Task: estimate the DFT-LDA result for Ge substituting for Sc in NaCl-type scandium monosulfide (1-in-16 replacement) (remark: doubtful: it includes the strain energy of another functional's geometry).
Answer: substitution energy 4.28 eV